amorphous InGaZnO4 with a low mass density of 5.24 g cm⁻³, In atom (bonded to 5 O; 3.52 Å from the defect) at an O vacancy (charge +2; the missing O was bonded to 1 In, 1 Ga and 1 Zn; nearest metals In at 2.2 Å, Zn at 2.7 Å, Ga at 2.8 Å, Zn at 3.0 Å and Zn at 3.2 Å) by HSE06 on r2SCAN geometries (remark: such values missed their lab check, which had only other elements; a learned potential made the glass; the sign means little, as η is near 1) → quadrupole coupling C_Q of ¹¹⁵In 155 MHz